DFT results

Q: What does r2SCAN+rVV10 with HSE06 band edges give for a Ni$_{3}$Sn$_{4}$(100) contact on SiO$_{2}$(101) (P4$_{1}$2$_{1}$2) (remark: this method failed a lab check: a barrier's change between two metals on one substrate)?
A: The electron barrier is 3.48 eV and the hole barrier is 4.07 eV.

Q: What does r2SCAN+rVV10 give for cubic La$_{2}$O$_{3}$(110) with a Sb$_{2}$S$_{3}$(100) overlayer?
A: The work of separation is 0.65 J/m², the shortest distance across is 1.99 Å and the interface dipole is 1.71 eV.

Q: What does r2SCAN+rVV10 give for a Cu(110) contact to monolayer SnSe (remark: the sheet didn't stay whole)?
A: The unrelaxed work of separation is 1.475 J/m², the spacing is 1.955 Å, the work function of the contact is 4.464 eV and the change of vacuum level on adding the sheet is -0.434 eV.

Task: estimate the r2SCAN+rVV10 result for Au(001) on LiF(001) (rock salt structure).
Answer: spacing 2.93 Å

Task: estimate the r2SCAN+rVV10 with HSE06 band edges result for Cmc21 Si2N2O(010) on P63/mmc MoSe2(0001).
Answer: valence offset (film less substrate) -2.24 eV and conduction offset (film less substrate) 3.01 eV

Q: What does r2SCAN+rVV10 with HSE06 band edges give for a LaPb$_{3}$(100) contact on ScN(100) (remark: this method failed a lab check: a barrier's change between two metals on one substrate)?
A: The electron barrier is -0.07 eV and the hole barrier is 0.99 eV.

Q: What does HSE06 + SOC give for the Al$_{0.375}$Ga$_{0.625}$As$_{0.8125}$P$_{0.1875}$–Al$_{0.8125}$Ga$_{0.1875}$As$_{0.3125}$P$_{0.6875}$ heterointerface grown on GaAs(001)?
A: The electron barrier from the first layer into the second is -0.419 eV, the hole barrier from the first layer into the second is 0.407 eV, the calculated first layer's gap is 1.884 eV and the calculated second layer's gap is 1.872 eV.

Task: estimate the DFT (r2SCAN) result for Si(111) covered by Rh.
Answer: interface energy -5.01 J/m²

Q: What does r2SCAN+rVV10 with HSE06 band edges give for BP(110) on cubic HfO$_{2}$(111)?
A: The valence offset (film less substrate) is 3.44 eV and the conduction offset (film less substrate) is -0.04 eV.

Q: What does r2SCAN+rVV10 give for MoSi$_{2}$(001) with a hexagonal YSi$_{2}$(10-10) overlayer?
A: The work of separation is 2.25 J/m², the shortest distance across is 2.24 Å and the contact potential is -0.03 eV.

Task: estimate the r2SCAN+rVV10 result for Pnma SrGd2O4(001) on Fd-3m C(110).
Answer: shortest distance across 1.41 Å

Q: What does r2SCAN+rVV10 give for Ba$_{2}$In$_{2}$O$_{5}$(100) with a ScPd$_{3}$(100) overlayer?
A: The shortest distance across is 1.87 Å and the interface dipole is 0.39 eV.

Task: estimate the r2SCAN+rVV10 result for P63/mmc Ti2AlN(0001) on P21 HfZrO4(102) [ferroelectric hafnia (210)] (remark: this method failed a lab check: work of separation).
Answer: work of separation 2.25 J/m²

Task: estimate the r2SCAN with HSE06 band edges result for GaP(001) covered by Mo$_{2}$N (remark: this method failed its lab check).
Answer: electron barrier 1.28 eV and hole barrier 0.95 eV

Task: estimate the r2SCAN+rVV10 with HSE06 band edges result for ZnPdF$_{6}$(0001) on RuP$_{2}$(010).
Answer: valence offset (film less substrate) -2.30 eV and conduction offset (film less substrate) 0.56 eV

Q: What does DFT (r2SCAN) give for a CdTa gate electrode on a-ZrO$_{2}$ (remark: a learned potential made the glass; this method failed a lab check: effective work function on HfO₂)?
A: The effective work function is 3.842 eV.

Task: estimate the r2SCAN+rVV10 result for Si$_{2}$N$_{2}$O(010) with a ZrRu(110) overlayer.
Answer: shortest distance across 2.22 Å and interface dipole -0.15 eV

Q: What does r2SCAN+rVV10 give for R-3c Al2O3(0001) on Fm-3m Pt(111), which rearranged (remark: this method missed its lab check)?
A: The static permittivity of the film along the normal is 11.3.

Task: estimate the r2SCAN+rVV10 result for P-3m1 Ba5Nb4O15 (0001)/R-3m LiCoO2 (0001).
Answer: work of separation 2.06 J/m², shortest distance across 1.94 Å and interface dipole -0.58 eV

Q: What does r2SCAN+rVV10 with HSE06 band edges give for ScAlO$_{3}$(100) on BaSnO$_{3}$(110)?
A: The valence offset (film less substrate) is 0.28 eV and the conduction offset (film less substrate) is 4.23 eV.

Q: What does r2SCAN+rVV10 give for Fm-3m BaF2(111) on Fm-3m TiC(100) (remark: this method missed its lab check)?
A: The static permittivity of the film's bulk crystal along the normal is 7.33 and the electronic permittivity of the film's bulk crystal along the normal is 2.30.

Q: What does r2SCAN+rVV10 give for Ga$_{2}$AsP(100) [zincblende (110)] with a SrSn(111) overlayer?
A: The shortest distance across is 2.67 Å and the interface dipole is -1.77 eV.

Task: estimate the r2SCAN+rVV10 result for MoN(10-10) with a t-HfO$_{2}$(001) overlayer (remark: an idealized interface; this method failed its lab check).
Answer: inverse interface capacitance with frozen ions -0.4 m²/F and added equivalent oxide thickness with frozen ions -0.1 Å

Task: estimate the a dielectric-dependent hybrid + SOC result for the PbZr$_{0.5}$Sn$_{0.5}$O$_{3}$–BaSnO$_{3}$ heterointerface grown on PbZr$_{0.5}$Sn$_{0.5}$O$_{3}$(001).
Answer: hole barrier from the first layer into the second 1.180 eV, calculated first layer's gap 3.577 eV and calculated second layer's gap 3.178 eV

Q: What does DFT (r2SCAN) give for ZrGa2 on β-Ga2O3(100)?
A: The interface energy is -0.22 J/m².

Task: estimate the HSE06 + SOC result for the Ge–In$_{0.625}$Al$_{0.375}$P heterointerface grown on GaAs(110).
Answer: hole barrier from the first layer into the second 1.161 eV, calculated first layer's gap 0.711 eV and calculated second layer's gap 2.078 eV

Task: estimate the r2SCAN+rVV10 result for YGe$_{3}$(001) with a β-MoTe$_{2}$(001) overlayer.
Answer: work of separation 0.54 J/m², shortest distance across 3.18 Å and contact potential 0.59 eV

Task: estimate the r2SCAN+rVV10 result for TaN-ended TaN(11−21) (ε-TaN structure) covered by Ti(0001).
Answer: spacing 1.84 Å

Task: estimate the r2SCAN+rVV10 result for BeAl$_{2}$O$_{4}$(010) with a BaPd(010) overlayer.
Answer: shortest distance across 2.49 Å and interface dipole -1.19 eV

Task: estimate the HSE06 + SOC result for In0.1875Ga0.8125P/GaAs on GaAs(110).
Answer: electron barrier from the first layer into the second -0.222 eV, hole barrier from the first layer into the second -0.384 eV, calculated first layer's gap 1.911 eV and calculated second layer's gap 1.304 eV

Task: estimate the DFT (r2SCAN) result for crystalline W3MoN4 on amorphous HfO2 with 7 O/nm² between them (remark: a learned potential made the glass).
Answer: work function of the parted electrode 6.424 eV

Q: What does r2SCAN with hybrid band edges give for a 4H-SiC channel with an a-Sc$_{0.6}$B$_{0.4}$O$_{1.5}$ dielectric (remark: a learned potential made the glass)?
A: The hole barrier is 2.576 eV.